* Ca3Zn (Pnma): r²SCAN resistivity times mean free path along worst axis 28.5 ×10⁻¹⁶ Ω m²